DFT results

HSE06 at r2SCAN's lattice run on diamond cubic Si [Fd-3m], N on Si's site next to interstitial H, charge 0, C3v symmetry, local vibrational mode: the 2nd highest of 3, 2-fold degenerate finished: ω_harm (64-site cell, 1 k-point) = 694 cm⁻¹
r2SCAN+rVV10 run on monoclinic (P21/c) Hf0.5Zr0.5O2 with Ge on 6.25% of the cation sites, clamped to the polar phase's (001) plane at -1% biaxial strain, in its own lowest orientation, one quasi-random Hf15Zr15Ge2O64 cell finished: average Z*_Born(Ge) = 4.45 e, average Z*_Born(Hf) = 5.16 e, average Z*_Born(Zr) = 5.26 e, average Z*_Born(O) = -2.58 e
PW6B95-D3(BJ)//ωB97X-D3(BJ) run on gas-phase reaction Hf(MeCp)2(CH3)2 + cyclo[NHSiH2NHSiH2] → Hf(cyclo[NSiH2NHSiH2])(MeCp)2(CH3) + CH4, second reactant: a molecular model of a silazane ring of two Si; surface modeled: silicon nitride (remark: not checked against measurements; a structure keeps a stray imaginary mode) finished: ΔH‡(298 K) relative to separated reactants on the singlet surface = 37.1 kJ/mol
rev-vdW-DF2 run on SiIN(C(CH₃)(NCH(CH₃)₂))(CH(CH₃)₂) adsorbate on NiSi₂(111) with silicon termination (remark: this method missed its lab check) finished: formation energy with gas-phase CH₄, NH₃, SiH₄, HI and H₂ molecules as reference = 4.37 eV
transition-state theory on r2SCAN+rVV10 run on bare Cu(111), reaction HfCp(NMe2)3 → C11H22HfN3* + H* (by C-H scission; HfCp(NMe2)3 = (cyclopentadienyl)tris(dimethylamido)hafnium) at a full inhibitor layer of butanethiol (bound by BuSH → C4H9S* + ½ H2; 6.1 per nm²), less one molecule per cell,, 1.48 nm² cell, gas at 10 Pa (remark: not checked against measurements; a product has no bond to the surface, and might desorb; a surface atom is drawn up, over an unknown barrier; an unconfirmed saddle; with estimated vibrations) finished: lg(k_rev/s⁻¹), T = 250 °C = 11.9
RPBE on r2SCAN geometries run on HfN (hafnium nitride) [#225], solute Li atoms, rich limits set by the pure elements or spontaneous vacancies, ignoring other compounds (remark: the same calculation in r2SCAN missed its lab check) finished: Hf-rich equilibrium activation enthalpy of diffusion via V_Hf, with its most stable site as the zero of energy = 4.17 eV, activation energy for Hf-vacancy-mediated diffusion at equilibrium under N-rich conditions, referenced to the most stable site = 3.40 eV
optB88-vdW//r2SCAN+rVV10 run on clean (0001) surface of ruthenium, reaction MoO2Cl2 → MoO2Cl2* (between the inhibitors) at a full inhibitor layer of bis(dimethylamino)dimethylsilane (bound by SiMe2(NMe2)2 → SiC6H17N2* + ½ H2; 1.9 per nm²), 1.57 nm² cell (remark: not checked against measurements; the inhibitors move aside, over an unknown barrier; the top may be a constrained point on the way into the layer) finished: transition-state level, with the zero of energy at the separated reactants = -0.84 eV
DD-RSH-CAM run on cubic STO [#221], Ru replacing Ti finished: r_min(Ru–O), charge state q = +1 = 1.93 Å, off-center displacement of Ru (charge state +1) = 0.00 Å, r_min(Ru–O), charge state q = 0 = 1.92 Å, off-center displacement of Ru (charge state 0) = 0.00 Å, r_min(Ru–O), charge state q = -1 = 2.00 Å, off-center displacement of Ru (charge state -1) = 0.00 Å
PBEsol+SOC + Landauer transport run on twin boundary on the (10-11) plane of WC-type TaN (remark: the same calculation in r2SCAN missed its lab check on pure metals' clean boundaries; sensitive to the cell, as the crystal has few channels; may not be converged) finished: resistance–area product (RA) = 118 fΩ m², electron reflection coefficient R (mean) = 66.1 %, ballistic Landauer conductance per unit area = 0.005593 ×10¹⁵ S/m²
ωB97M-V/SMD//B3LYP-D4 run on aqueous cleavage of the In-O bond of [In(OH)3-OSi(OH)3]⁻ (a cluster model of a silicate of In) by HF with H3O⁺, 3 further explicit waters, etchant at 1 mol/L, its parts already together, a path on which the metal first binds the new group (remark: this method missed its lab check; includes the metal's uptake of water; the metal may hold too few waters; forms with a further bridge, which can be much lower, were left out) finished: relative electronic energy of the pre-reactive complex (separated reactants set to zero) = -178.1 kJ/mol, electronic energy of the In–F bond-forming first transition state with respect to the separated reactants = -161.9 kJ/mol, electronic energy of INT1 (scissile bond intact, new group other than water bound to the metal) relative to the isolated reactants = -198.7 kJ/mol, ΔE(TS2, 2 H transfers) relative to separated reactants = -154.1 kJ/mol, electronic energy ΔE of intermediate 2 measured from the isolated reactants, with the bond retained and a new non-aqua ligand on the metal = -173.8 kJ/mol, ΔE(TS3, In–O cleavage) relative to isolated reactants = -158.0 kJ/mol
HSE06 on r2SCAN+rVV10 geometries run on wurtzite GaN, stress-free, lowest unconstrained path found for polarization reversal in 48 formula units (remark: not checked against measurements) finished: ferroelectric switching energy barrier = 116.4 meV per formula unit
r2SCAN+rVV10 run on polar o-HfO₂ with 3.12% of the cations replaced by Ca and 1.56% of the O sites left vacant as compensation, (001) film at -1% biaxial strain, one quasi-random Hf31CaO63 cell, uniform polarization reversal through the tetragonal structure finished: volume per cation site at the transition state = 32.81 Å^3, calculated band gap (at the transition state) = 4.57 eV
ωB97M-V/SMD//B3LYP-D4 with 12 explicit outer waters run on [In(NO₃)(OH)(H₂O)₄]⁺(aq), octahedral, singlet, ligand bound by 1 O; ligand, in any protonation state: nitrate finished: summed IAO partial charge of the outer waters = 0.41 e
r2SCAN meta-GGA run on AuAl [#11], migration of a lattice Al atom into a neighboring V_Al site, 3.43 Å jump with fractional vector 0, -1, 0, from the 2e Al site whose nearest neighbor is Au at 2.59 Å to an equivalent one, cell with β = 92° (remark: not checked against measurements) finished: migration energy Em = 0.68 eV
r2SCAN+rVV10//rev-vdW-DF2 run on the reaction cyclo[CH2CH2CH2CHCHCH]* → chd* + H* on Al-terminated RuAl(100), chd: 1,3-cyclohexadiene (remark: not checked against measurements) finished: reaction energy for separately adsorbed reactants and products = 0.33 eV
r2SCAN+rVV10//rev-vdW-DF2 run on cyclic surface species cyclo[CH(SiH)CHCHCHCH] on the mixed cobalt/silicon-terminated CoSi(100) face (remark: the same calculation in rev-vdW-DF2 missed its lab check; the slab's lower magnetic state isn't used) finished: formation energy w.r.t. SiH₄(g) + CH₄(g) + H₂(g) = 4.45 eV
HSE06 (partly with r2SCAN force constants) + T-matrix and Boltzmann transport run on GaAs (gallium arsenide), Si replacing Ga, charge +1, no free-carrier scattering, 1e20 defects/cm³ (remark: the same calculation in r2SCAN missed its lab check on dopants that give free carriers; the defect's scattering is probably a little low) finished: ⟨τph-def⁻¹⟩ at 0.5 THz = 0.0053 ns⁻¹, ⟨τph-def⁻¹⟩ at 1 THz = 0.10 ns⁻¹, ⟨τph-def⁻¹⟩ at 1.5 THz = 0.78 ns⁻¹, ⟨τph-def⁻¹⟩ at 2 THz = 6.2 ns⁻¹, ⟨τph-def⁻¹⟩ at 3 THz = 45 ns⁻¹, ⟨τph-def⁻¹⟩ at 4 THz = 7.9 ns⁻¹
r2SCAN+rVV10 run on PH₃ on free-standing single-layer h-BN, coverage 0.74 per nm², intact (remark: not checked against measurements) finished: electronic adsorption energy ΔE_ads, exothermic negative = -0.19 eV
r2SCAN meta-GGA run on oxygen vacancy defect in an amorphous HfO₂ capacitor with top and bottom W(110) electrodes, 1.3 Å from the electrode's outer plane at interface 2, at a site bonded to 1 Hf + 3 W, 8.8×10¹³ per cm² (remark: one site in one model) finished: electron transfer to the electrode from the defect (QTAIM/Bader), number of electrons = 1.05, shortest W–W interatomic distance across the vacancy = 2.69 Å
LAK ΔSCF on r2SCAN geometries run on amorphous In2O3, In atom (neighbours O at 2.14, 2.15, 2.17, 2.20 and 2.20 Å; nearest metal In at 3.12 Å; 2.14 Å from the defect) at an O vacancy (charge +2; the missing O was bonded to 3 In; nearest metals In at 2.1 Å, In at 2.5 Å, In at 3.3 Å, In at 3.4 Å and In at 3.5 Å) (remark: not checked against measurements; a learned potential made the glass; includes a lasting rearrangement of the glass; without the cell's charged background, about 0.2 eV higher per unit of positive charge) finished: In 3d core-level binding energy shift relative to the In average in the defect-free film = 0.71 eV
r2SCAN+rVV10 run on lone Au atom on unsupported monolayer 1H-MoS₂ with one S vacancy on the upper face, under 6% in-plane biaxial tension (remark: this method missed its lab check; the highest hop lies on one face, not in the crossing) finished: ETS (through-sheet penetration, free atom = 0) = -1.33 eV, E_f of the penetration transition state (μ_Au = bulk Au) = 2.48 eV, energy relative to an adatom on the pristine sheet at the transition state for passing through = -0.23 eV
scalar-relativistic LDA run on isolated neutral P–Zr diatomic system, lowest electronic state found, classical scattering by the repulsive part of the potential, by centre-of-mass energy (remark: not checked against measurements) finished: momentum-transfer cross section at 100 eV = 3.83 Å², momentum-transfer cross section at 300 eV = 2.31 Å², momentum-transfer cross section at 1000 eV = 1.12 Å², momentum-transfer cross section at 3000 eV = 0.533 Å²
r2SCAN+rVV10 run on bare (100) face of TiN, reaction [C4H9S]* + Ru(EtCp)(dmpd) → dmpd* + [C4H9S]Ru(EtCp) (Ru(EtCp)(dmpd) = (2,4-dimethylpentadienyl)(ethylcyclopentadienyl)ruthenium) at a full inhibitor layer of butanethiol (bound by BuSH → C4H9S* + ½ H2; 5.6 per nm²), less one molecule per cell,, 1.78 nm² cell (remark: not checked against measurements; from a constrained structure, not a true saddle; the reference layer relaxed to a lower form) finished: transition-state level, with the zero of energy at the separated reactants = 5.19 eV
HSE06 on r2SCAN geometries run on rearranged form of fluorinated β-Ga2O3(010), with terminal F and bridging F, recoil ejection of F from the surface, kick along the outward normal to the F atom, which has 1 F-Ga bond to the surface and is outermost, 1.37 nm² cell at 0 K (remark: not checked against measurements) finished: frozen-geometry removal energy E_rem of neutral F = 5.06 eV
HSE06 on r2SCAN geometries run on a-InGaZnO₄ obtained at a quenching rate of 3 K ps⁻¹, O atom (bonded to 2 In and 1 Zn; 2.28 Å from the defect) at an O vacancy holding two H (charge +2; as one H on metal and a hydroxyl; the missing O was bonded to 2 In and 1 Ga; nearest metals Ga at 1.9 Å, In at 2.0 Å, In at 2.3 Å, Ga at 3.3 Å and Zn at 3.6 Å) (remark: such values missed their lab check; a learned potential made the glass) finished: ¹⁷O C_Q = 4.35 MHz
r2SCAN+rVV10 run on bare (110) face of NiAl, reaction Hf(NMe2)4 → C8H23HfN4* + H* (by C-H scission; Hf(NMe2)4 = tetrakis(dimethylamido)hafnium), 0.92 nm² cell (remark: not checked against measurements) finished: reaction energy to the adsorbed products relative to the separated reactants (annealed surface) = -2.27 eV
HSE06 hybrid DFT run on V_O near an interface of HfO₂/SiO₂/Si(001), 0.5 Å into the amorphous SiO2 from interface 2, the first interface of SiO2 with HfO2, at a site bonded to 2 Hf + 1 Si, Fermi level at the VBM of Si, against O2 molecules (remark: one site in one model; the defect moves or rebonds away from this site; not checked against measurements) finished: defect formation energy E_f for q = +2 = 3.73 eV
ωB97M-V/SMD//B3LYP-D4 with 12 explicit outer waters run on ligand substitution in water (C₃H₅NO₂S²⁻ + [In(H₂O)₆]³⁺ ⇌ [In(C₃H₅NO₂S)(H₂O)₄]⁺ + 2 H₂O), ligand, in any protonation state: L-cysteinate (remark: this method missed its lab check; the method's mean absolute error on like measurements is 1.8 log units) finished: decadic logarithm of the complexation constant at 25 °C = 19.1, standard-state reaction Gibbs free energy (25 °C) = -109.1 kJ/mol
CCSD(T)//ωB97X-D3(BJ) run on gaseous BCl(NH2), name: amidochloroboron (remark: not checked against measurements) finished: vertical ionization energy = 8.35 eV, adiabatic ionisation energy = 6.86 eV, electron affinity at the fixed neutral geometry = 0.35 eV, adiabatic electron affinity = 0.73 eV, vertical detachment energy of the anion = 1.31 eV
r2SCAN-D4//PBE0-D3(BJ) run on gas-phase reaction VPhCl3 → VCl3 + Ph (remark: not checked against measurements) finished: bond dissociation enthalpy (BDE) at 298 K = 227.8 kJ/mol
LC-ωPBE run on a Si dangling bond (backed by two N and one O) near the interface of Si2N2O on Si(001), 3.5 Å into the amorphous Si2N2O from interface 1, total charge 0, reaction: Si• + HF → Si-F + H (remark: one path at one site in one model; the released atom ends up bonded, not free; an end point may not be fully relaxed; not checked against measurements) finished: activation barrier in the forward direction = 0.99 eV, ETS − EFS = 1.46 eV, energy of the final state relative to the initial state = -0.47 eV
HSE06 hybrid DFT run on a Si dangling bond (backed by two Ge and one O) with B in place of the Si near the interface of HfO2/SiO2 on Si0.75Ge0.25(001) strained to Si, 0.4 Å into the Si0.75Ge0.25 from interface 4, the lower (001) face of Si0.75Ge0.25 against SiO2 (remark: one site in one model) finished: M_tot (spin) for charge state 0 = 0.00 μB, shortest bond distance from the B atom, to a neighbouring O, charge state 0 = 1.334 Å, q_IAO(B), charge state 0 = 0.08 e